Simulation summary

formula, symmetry, system, functional, remark, result, lab value
Tl2MnCl5Br, "I4mm, No. 107", on the lattice of Cs2MnCl5Br, optB88-vdW, -, maximum spin magnetic moment on a single atom 2.846 μB, -
BaSrHf3Se8, "Cm, No. 8", -, HLE17, doubtful, effective mass of electrons 0.80 m_0, -
Ag2HgGeS3Se, "Cm, No. 8", -, PET-OMat-S+D3(BJ) (machine-learned potential), -, lowest zone-center optical phonon frequency (negative if imaginary) 14.38 cm^-1, -
AlGeP, "P3m1, No. 156", -, MS2, -, cell volume per atom 21.4 Å³ per atom, -
ordered Cd0.75Zn0.25S0.125Se0.875, "P3m1, No. 156", -, DFT-LDA, -, harmonic mean of the directional hole effective masses 0.194 m_0, -
silver hydride, "P6_3/mmc, No. 194", -, HISS, -, cell volume per atom 10.6 Å³ per atom, -
chalcopyrite CuGaS2, I-42d, -3% uniaxial strain along [110], HISS+SOC, -, calculated bandgap energy 2.93 eV, "unstrained CuGaS2 (chalcopyrite, I-42d): band gap 2.44 eV"
Mg2HgZn2S5, I-4m2, at 1.5 GPa, GGA-PBEsol, -, lowest zone-center optical phonon frequency (negative if imaginary) 31.90 cm^-1; mean high-frequency relative permittivity 5.777; static refractive index n(0) averaged over directions 2.404; signed birefringence (nε − nω) -0.074, -
PbBe7S5Se3, "P3m1, No. 156", -, r2SCAN0+SOC, -, calculated bandgap energy 0.92 eV, -
Mo2WAl, P4/mmm, on the lattice of Ti2WAl, LDA (VWN), -, electronic DOS in a window of about ±0.2 eV centered on the Fermi energy 1.290 states/eV per atom; Fermi velocity averaged over the Fermi surface 2.575 10⁵ m/s, -
Nb4Si3GeS4, I-42m, -, TM, -, calculated bandgap energy 0.00 eV, -
SrAgIn, "Imm2, No. 44", -2.25% biaxial strain in the (001) plane, HSE12s, -, cell volume per atom 27.7 Å³ per atom, -
KHg2AlS4, "I222, No. 23", at 1 GPa, HSE06 hybrid DFT, -, calculated bandgap energy 2.56 eV, -
AlB2N3, "P3m1, No. 156", "+1% uniaxial strain along [11-20], other dimensions held", r2SCAN meta-GGA, -, average nearest-neighbour interatomic distance 1.593 Å; shortest N nearest-neighbour distance 1.523 Å, -
ordered FrTlI1.5Br0.5, "Pm, No. 6", +1% uniaxial strain along [001], GGA-PBEsol, -, elastic strain energy 0.136 meV atom⁻¹; stress along the uniaxial loading direction (positive for tension) 0.091 GPa, -
Nb3W2Mo, P2/m, +2.25% uniaxial strain along [001], r2SCAN meta-GGA, without LO-TO splitting, highest Γ-point phonon frequency 241 cm^-1, -
LiAu2Si, "Fm-3m, No. 225", -, HSE06 hybrid DFT, -, calculated bandgap energy 0.00 eV, -
SOI2, "P2_1/m, No. 11", -, HSE06+D3(BJ), -, heat of formation -0.48 eV per atom, -
ordered Zn0.5Cd0.5Ti2O5, "Amm2, No. 38", -, GGA-PBEsol, doubtful, effective mass of electrons 1.52 m_0, -
MgNiO2, Pmmm, -1.5% uniaxial strain along [001], TASK, -, net spin moment 0.00 μ_B/atom, -
B4P2AsSb, Pmm2, at 20 GPa, HSE06 hybrid DFT, -, calculated lowest direct band-gap energy E_dir 1.354 eV, -
Rb3Sc3TeSe5, "Cm, No. 8", -, HSE06 hybrid DFT, -, calculated bandgap energy 2.17 eV, -
ordered Hf0.5Zr0.5O2, "P-4m2, No. 115", at 10 GPa, GGA-PBEsol, -, cell volume per atom 10.5 Å³ per atom, -
Ag2HgGeTe4, "I-42m, No. 121", "+1.5% biaxial strain in the (100) plane, other dimensions held", r2SCAN meta-GGA, -, calculated bandgap energy 0.00 eV, -